Simulation summary

PBEsol run on La3CoGa3Sn2 (P-62m), (10-10) surface, 6.4 Å film finished: work function = 3.4 eV
HSE06 run on Ti3Pd4In2 (P-3m1), (10-10) surface, 15.4 Å film (remark: doubtful) finished: work function = 4.1 eV
HSE06 run on Rh2FeGe (I4/mmm, #139), (100)-oriented surface, slab thickness = 5.9 Å finished: work function = 4.5 eV
AM05 run on ZnRh5W4 (P4/mmm, #123), (101)-oriented surface, slab thickness = 10.9 Å finished: work function = 4.0 eV
vdW-DF-C09 run on HfNb2Ga2 (P4/mbm), (100) surface, 17.5 Å film finished: work function = 3.8 eV
r2SCAN+rVV10 run on Co2YGe2 (P4/nmm, #129), (100)-oriented surface, slab thickness = 4.0 Å finished: work function = 4.2 eV
r2SCAN+SOC run on iridium monoboride (Cmcm, #63), (100)-oriented surface, slab thickness = 6.0 Å finished: work function = 5.0 eV
PBEsol run on SnAg5, slab model of the (010) surface, slab thickness ca. 9 Å, Miller indices {110} in the underlying cubic lattice, Au substitution at the outermost Ag positions finished: work function = 4.8 eV